First-principles data

CoCuGeSi (Pmc21), +2.4% uniaxial strain along [010]; DFT-PBEsol; near-Fermi-level density of states (DOS, window half-width ≈ 0.2 eV) 0.345 states/eV per atom; strain energy 2.929 meV/atom; uniaxial stress (tension positive) 3.182 GPa
V3Fe3Ga2C2 (P-4m2); RPBE; near-Fermi-level density of states (DOS, window half-width ≈ 0.2 eV) 0.862 states/eV per atom; spin polarization P close to the Fermi level -29.60 %; largest local spin magnetic moment μ_spin 1.882 μB
Hf₂NbTi₂C₅ (R3m, #160), ε_biax = +1.5% in the (0001) plane, all other strains zero; DFT-PBE; near-Fermi-level density of states (DOS, window half-width ≈ 0.2 eV) 0.236 states/eV per atom; strain energy 9.501 meV/atom; average in-plane stress (tensile positive) 8.793 GPa
HfTi₃Si₃Ge (Pm, #6), ε = +2% along [001], all other strain components zero; rev-vdW-DF2; near-Fermi-level density of states (DOS, window half-width ≈ 0.2 eV) 0.329 states/eV per atom
PbGe (F4̄3m, #216); DFT-PBE; near-Fermi-level density of states (DOS, window half-width ≈ 0.2 eV) 0.192 states/eV per atom; average Fermi velocity 7.831 10⁵ m/s
TiAlCu2 (P4mm), on the lattice of TiCoCu2; DFT-r2SCAN; near-Fermi-level density of states (DOS, window half-width ≈ 0.2 eV) 0.505 states/eV per atom; average Fermi velocity 3.743 10⁵ m/s
InGa₃P₂Sb₂ (R3m, #160); DFT-PBEsol; near-Fermi-level density of states (DOS, window half-width ≈ 0.2 eV) 0.031 states/eV per atom
PdPtTe₂ (P3̄m1, #164), pressure: 3 GPa; revPBE; near-Fermi-level density of states (DOS, window half-width ≈ 0.2 eV) 0.530 states/eV per atom
Mn2NiAuSb2 (R3m), +1% biaxial strain in the (0001) plane; vdW-DF-cx; near-Fermi-level density of states (DOS, window half-width ≈ 0.2 eV) 0.223 states/eV per atom; spin polarization P close to the Fermi level 63.13 %; largest local spin magnetic moment μ_spin 4.157 μB
WTiS₃Te (P3m1, #156); r2SCAN+rVV10; near-Fermi-level density of states (DOS, window half-width ≈ 0.2 eV) 0.421 states/eV per atom; largest local spin magnetic moment μ_spin 0.557 μB
TaNb₃Bi₄ (Pmm2, #25), uniaxial [001] strain of +2%; DFT-PBE (remark: doubtful); near-Fermi-level density of states (DOS, window half-width ≈ 0.2 eV) 0.320 states/eV per atom
simple cubic elemental silicon; DFT-PBEsol; near-Fermi-level density of states (DOS, window half-width ≈ 0.2 eV) 0.424 states/eV per atom; average Fermi velocity 13.19 10⁵ m/s
Ba₂ZrTiSe₆ (Pmm2, #25); DFT-PBE (remark: doubtful); near-Fermi-level density of states (DOS, window half-width ≈ 0.2 eV) 0.110 states/eV per atom
LiCrRu₂ (Fm3̄m, #225); DFT-PBE; near-Fermi-level density of states (DOS, window half-width ≈ 0.2 eV) 0.823 states/eV per atom; average Fermi velocity 3.443 10⁵ m/s
Ta₃Ga (Pm3̄n, #223); RPBE; near-Fermi-level density of states (DOS, window half-width ≈ 0.2 eV) 1.410 states/eV per atom
Pt₂Ni₂GeSi₃ (Pm, #6), +1.6% biaxial strain parallel to (001); DFT-PBE; near-Fermi-level density of states (DOS, window half-width ≈ 0.2 eV) 0.321 states/eV per atom
Cd2Sn2Se3S (I4/mmm), at 1 GPa; DFT-PBE; near-Fermi-level density of states (DOS, window half-width ≈ 0.2 eV) 0.189 states/eV per atom
Si₅C (I4̄m2, #119), uniaxial [001] strain of +1%; GFN1-xTB (tight binding); near-Fermi-level density of states (DOS, window half-width ≈ 0.2 eV) 0.070 states/eV per atom; strain energy 0.639 meV/atom; uniaxial stress (tension positive) 1.130 GPa
CsCl-type CaTl (Pm3̄m, #221), +3.38% shear, axes [001] and [110]; PBE+D3(BJ); near-Fermi-level density of states (DOS, window half-width ≈ 0.2 eV) 0.484 states/eV per atom; average Fermi velocity 9.283 10⁵ m/s; strain energy 3.499 meV/atom; τ_shear 1.154 GPa
PbSi₂CGe₂ (P3m1, #156), at the lattice parameters of HfSi₂CGe₂; DFT-r2SCAN; near-Fermi-level density of states (DOS, window half-width ≈ 0.2 eV) 0.246 states/eV per atom
PtNi₃Ge₄ (R3, #146); DFT-r2SCAN; near-Fermi-level density of states (DOS, window half-width ≈ 0.2 eV) 0.374 states/eV per atom
AgCu₂Sn (R3̄m, #166), pressure: 3 GPa; DFT-PBEsol; near-Fermi-level density of states (DOS, window half-width ≈ 0.2 eV) 0.222 states/eV per atom
KHgCl3 (Pm-3m); DFT-PBE; near-Fermi-level density of states (DOS, window half-width ≈ 0.2 eV) 0.077 states/eV per atom
TaVCN (Pmm2, #25), ε = +1.5% along [100], all other strain components zero; PBE+rVV10L; near-Fermi-level density of states (DOS, window half-width ≈ 0.2 eV) 0.682 states/eV per atom